First-principles data

At the PET-OMat-S (machine-learned potential) level, triclinic Ga₆AlBN₄As₄ [P1] shows a polycrystalline shear modulus in the Voigt-Reuss-Hill approximation of 51.70 GPa, an isotropic Young's modulus in the Voigt–Reuss–Hill (VRH) scheme of 130.6 GPa, a maximum zone-centre phonon frequency ω_max of the modelled cell of 789.2 cm-1, an energy relative to the composition-weighted average of Ga₃BN₂As₂ and Ga₃AlN₂As₂ in their Cm forms of 4.264 meV per atom, an isotropic Poisson ratio (VRH) of 0.263 and a polycrystalline longitudinal sound velocity of 5.543 km s⁻¹. According to PBEsol, monoclinic Cs₂Mg₂KTlTe₄ [Cm] has a polycrystalline shear modulus in the Voigt-Reuss-Hill approximation of 5.92 GPa, an isotropic Young's modulus in the Voigt–Reuss–Hill (VRH) scheme of 15.28 GPa, a maximum zone-centre phonon frequency ω_max of the modelled cell of 261.2 cm-1, an isotropic Poisson ratio (VRH) of 0.290, a polycrystalline longitudinal sound velocity of 2.139 km s⁻¹ and a polycrystalline transverse sound velocity of 1.163 km s⁻¹. According to PBEsol, monoclinic Sc₃InGa₄O₁₂ [C2/m] has a polycrystalline shear modulus in the Voigt-Reuss-Hill approximation of 79.88 GPa, an isotropic Young's modulus in the Voigt–Reuss–Hill (VRH) scheme of 209.9 GPa, a maximum zone-centre phonon frequency ω_max of the modelled cell of 676.3 cm-1, an energy relative to the composition-weighted average of InGaO₃ and ScGaO₃ in their P63/mmc forms of 7.986 meV per atom, an isotropic Poisson ratio (VRH) of 0.314 and a polycrystalline longitudinal sound velocity of 7.390 km s⁻¹. At the PET-OMat-S (machine-learned potential) level, tetragonal ordered Ba₀.₅Sr₀.₅Ga₃Al₀.₂₅In₀.₇₅ [I4mm] shows a polycrystalline shear modulus in the Voigt-Reuss-Hill approximation of 14.98 GPa, an isotropic Young's modulus in the Voigt–Reuss–Hill (VRH) scheme of 40.29 GPa, a maximum zone-centre phonon frequency ω_max of the modelled cell of 303.4 cm-1, an energy relative to the composition-weighted average of BaSrGa₆Al₂ and BaSrGa₆In₂ in their P4mm forms of -0.592 meV per atom, an isotropic Poisson ratio (VRH) of 0.345 and a polycrystalline longitudinal sound velocity of 3.339 km s⁻¹. According to PET-OMAD-S (machine-learned potential), monoclinic PdCu₃Au [Cm] has a polycrystalline shear modulus in the Voigt-Reuss-Hill approximation of 41.77 GPa, an isotropic Young's modulus in the Voigt–Reuss–Hill (VRH) scheme of 115.4 GPa, a maximum zone-centre phonon frequency ω_max of the modelled cell of 213.0 cm-1, an energy relative to the composition-weighted average of PdCu₄ and PdAu₄ in their I4/m forms of -15.25 meV per atom, an isotropic Poisson ratio (VRH) of 0.382 and a polycrystalline longitudinal sound velocity of 4.191 km s⁻¹. At the Stillinger-Weber (force field) level, Hg4SSe3 [Amm2] shows a polycrystalline shear modulus in the Voigt-Reuss-Hill approximation of 19.99 GPa, an isotropic Young's modulus in the Voigt–Reuss–Hill (VRH) scheme of 53.52 GPa, an isotropic Poisson ratio (VRH) of 0.339, a polycrystalline longitudinal sound velocity of 3.175 km s⁻¹, a polycrystalline transverse sound velocity of 1.568 km s⁻¹ and a Debye temperature (elastic) of 173.9 K. At the MACE-MPA-0 (machine-learned potential) level, RbLiZnTeS [C2221] shows a polycrystalline shear modulus in the Voigt-Reuss-Hill approximation of 7.76 GPa, an isotropic Young's modulus in the Voigt–Reuss–Hill (VRH) scheme of 20.76 GPa, a maximum zone-centre phonon frequency ω_max of the modelled cell of 378.9 cm-1, an energy relative to the composition-weighted average of RbLiZnTe₂ and RbLiZnS₂ in their I-4m2 forms of 16.70 meV per atom, an isotropic Poisson ratio (VRH) of 0.338 and a polycrystalline longitudinal sound velocity of 2.873 km s⁻¹. At the MACE-MPA-0 (machine-learned potential) level, tetragonal Hf₂TiO₆ [P4₂/mnm] shows a polycrystalline shear modulus in the Voigt-Reuss-Hill approximation of 99.32 GPa, an isotropic Young's modulus in the Voigt–Reuss–Hill (VRH) scheme of 256.7 GPa, a second-order elastic constant C11 of 256.5 GPa, a second-order elastic constant C12 of 173.9 GPa, a second-order elastic constant C13 of 144.9 GPa and a second-order elastic constant C33 of 450.1 GPa. At the PBEsol level, monoclinic silver carbonate (Ag₂CO₃) [P2₁/m] shows a polycrystalline shear modulus in the Voigt-Reuss-Hill approximation of 17.70 GPa, an isotropic Young's modulus in the Voigt–Reuss–Hill (VRH) scheme of 48.75 GPa, an isotropic Poisson ratio (VRH) of 0.378, a polycrystalline longitudinal sound velocity of 3.809 km s⁻¹, a polycrystalline transverse sound velocity of 1.689 km s⁻¹ and a Debye temperature (elastic) of 245.8 K. According to EAM (force field), orthorhombic Fe₅Ag₂Pt₂Ni [Pmm2] has a polycrystalline shear modulus in the Voigt-Reuss-Hill approximation of 45.36 GPa, an isotropic Young's modulus in the Voigt–Reuss–Hill (VRH) scheme of 123.4 GPa, a maximum zone-centre phonon frequency ω_max of the modelled cell of 245.3 cm-1, an isotropic Poisson ratio (VRH) of 0.360, a polycrystalline longitudinal sound velocity of 4.180 km s⁻¹ and a polycrystalline transverse sound velocity of 1.953 km s⁻¹. According to PET-OMat-S (machine-learned potential), monoclinic CoNiPtSi₃ [Pm] has a polycrystalline shear modulus in the Voigt-Reuss-Hill approximation of 65.84 GPa, an isotropic Young's modulus in the Voigt–Reuss–Hill (VRH) scheme of 176.6 GPa, a maximum zone-centre phonon frequency ω_max of the modelled cell of 426.4 cm-1, an energy relative to the composition-weighted average of CoNi₂Si₃ and CoPt₂Si₃ in their P21/m forms of 10.02 meV per atom, an isotropic Poisson ratio (VRH) of 0.341 and a polycrystalline longitudinal sound velocity of 5.592 km s⁻¹. According to SevenNet-0 (machine-learned potential), tetragonal La₅Au [P4/mmm] has a polycrystalline shear modulus in the Voigt-Reuss-Hill approximation of 4.84 GPa, an isotropic Young's modulus in the Voigt–Reuss–Hill (VRH) scheme of 13.86 GPa, a second-order elastic constant C11 of 44.65 GPa, a second-order elastic constant C12 of 31.68 GPa, a second-order elastic constant C13 of 28.77 GPa and a second-order elastic constant C33 of 34.92 GPa. According to SevenNet-l3i5 (machine-learned potential), tetragonal Fe₂CoPt₇Ni₄ [P4mm] has a polycrystalline shear modulus in the Voigt-Reuss-Hill approximation of 79.04 GPa, an isotropic Young's modulus in the Voigt–Reuss–Hill (VRH) scheme of 206.9 GPa, a second-order elastic constant C11 of 338.2 GPa, a second-order elastic constant C12 of 94.10 GPa, a second-order elastic constant C13 of 145.7 GPa and a second-order elastic constant C33 of 201.7 GPa. At the Stillinger-Weber (force field) level, Cd3HgSe2S2 [Amm2] shows a polycrystalline shear modulus in the Voigt-Reuss-Hill approximation of 31.89 GPa, an isotropic Young's modulus in the Voigt–Reuss–Hill (VRH) scheme of 80.79 GPa, a maximum zone-centre phonon frequency ω_max of the modelled cell of 361.4 cm-1, an energy relative to the composition-weighted average of Cd₃HgS₄ and Cd₃HgSe₄ in their Amm2 forms of 4.605 meV per atom, an isotropic Poisson ratio (VRH) of 0.267 and a polycrystalline longitudinal sound velocity of 4.090 km s⁻¹. According to CHGNet 0.3.0 (machine-learned potential), Pd4Co3CuO8 [R-3m] has a polycrystalline shear modulus in the Voigt-Reuss-Hill approximation of 26.36 GPa, an isotropic Young's modulus in the Voigt–Reuss–Hill (VRH) scheme of 74.96 GPa, a second-order elastic constant C11 of 185.4 GPa, a second-order elastic constant C12 of 119.6 GPa, a second-order elastic constant C13 of 143.9 GPa and a second-order elastic constant C33 of 328.4 GPa. At the MACE-MPA-0 (machine-learned potential) level, trigonal Au₂Ag₇ [P-31m] shows a polycrystalline shear modulus in the Voigt-Reuss-Hill approximation of 26.26 GPa, an isotropic Young's modulus in the Voigt–Reuss–Hill (VRH) scheme of 71.82 GPa, a second-order elastic constant C11 of 135.2 GPa, a second-order elastic constant C12 of 73.32 GPa, a second-order elastic constant C13 of 63.52 GPa and a second-order elastic constant C33 of 143.6 GPa. According to MACE-MPA-0 (machine-learned potential), Ir5Rh2Co7 [P3m1] has a polycrystalline shear modulus in the Voigt-Reuss-Hill approximation of 129.5 GPa, an isotropic Young's modulus in the Voigt–Reuss–Hill (VRH) scheme of 335.7 GPa, a second-order elastic constant C11 of 516.6 GPa, a second-order elastic constant C12 of 204.1 GPa, a second-order elastic constant C13 of 156.2 GPa and a second-order elastic constant C33 of 427.8 GPa. According to WC, tetragonal silver zinc phosphate (AgZnPO₄) [I-4] has a polycrystalline shear modulus in the Voigt-Reuss-Hill approximation of 18.83 GPa, an isotropic Young's modulus in the Voigt–Reuss–Hill (VRH) scheme of 52.61 GPa, a second-order elastic constant C11 of 114.8 GPa, a second-order elastic constant C12 of 71.04 GPa, a second-order elastic constant C13 of 76.94 GPa and a second-order elastic constant C33 of 90.51 GPa. At the PBEsol level, rhombohedral AsP₃ [R3] shows a polycrystalline shear modulus in the Voigt-Reuss-Hill approximation of 20.49 GPa, an isotropic Young's modulus in the Voigt–Reuss–Hill (VRH) scheme of 52.94 GPa, a second-order elastic constant C11 of 82.49 GPa, a second-order elastic constant C12 of 32.82 GPa, a second-order elastic constant C13 of 34.59 GPa and a second-order elastic constant C33 of 40.43 GPa. At the PET-OMat-S (machine-learned potential) level, cubic Mn₄CuS₈ [F-43m] (remark: not the ground state) shows a polycrystalline shear modulus in the Voigt-Reuss-Hill approximation of 35.46 GPa, an isotropic Young's modulus in the Voigt–Reuss–Hill (VRH) scheme of 89.40 GPa, a second-order elastic constant C11 of 102.5 GPa, a second-order elastic constant C12 of 42.07 GPa, a second-order elastic constant C44 of 39.49 GPa and an isotropic Poisson ratio (VRH) of 0.260. At the PET-OMat-S (machine-learned potential) level, Au2Cu2AlIn3Te8 [C2] shows a polycrystalline shear modulus in the Voigt-Reuss-Hill approximation of 16.78 GPa, an isotropic Young's modulus in the Voigt–Reuss–Hill (VRH) scheme of 44.62 GPa, a maximum zone-centre phonon frequency ω_max of the modelled cell of 276.0 cm-1, an energy relative to the composition-weighted average of AuCuIn₂Te₄ and AuCuAl₂Te₄ in their I-4 forms of 5.242 meV per atom, an isotropic Poisson ratio (VRH) of 0.329 and a polycrystalline longitudinal sound velocity of 3.257 km s⁻¹. According to PET-OMat-S (machine-learned potential), tetragonal FeCo₃Ni₁₂ [P4/mmm] has a polycrystalline shear modulus in the Voigt-Reuss-Hill approximation of 94.04 GPa, an isotropic Young's modulus in the Voigt–Reuss–Hill (VRH) scheme of 240.5 GPa, a second-order elastic constant C11 of 257.6 GPa, a second-order elastic constant C12 of 143.2 GPa, a second-order elastic constant C13 of 142.9 GPa and a second-order elastic constant C33 of 257.8 GPa. At the PBEsol level, monoclinic AgCdGaTe₃ [Cm] shows a polycrystalline shear modulus in the Voigt-Reuss-Hill approximation of 15.70 GPa, an isotropic Young's modulus in the Voigt–Reuss–Hill (VRH) scheme of 42.23 GPa, an isotropic Poisson ratio (VRH) of 0.345, a polycrystalline longitudinal sound velocity of 3.342 km s⁻¹, a polycrystalline transverse sound velocity of 1.626 km s⁻¹ and a Debye temperature (elastic) of 172.5 K. At the EAM (force field) level, CoNiPt2 [P-1] shows a polycrystalline shear modulus in the Voigt-Reuss-Hill approximation of 57.91 GPa, an isotropic Young's modulus in the Voigt–Reuss–Hill (VRH) scheme of 159.8 GPa, a maximum zone-centre phonon frequency ω_max of the modelled cell of 255.0 cm-1, an energy relative to the composition-weighted average of NiPt and CoPt in their C2/m forms of 0.983 meV per atom, an isotropic Poisson ratio (VRH) of 0.380 and a polycrystalline longitudinal sound velocity of 4.255 km s⁻¹.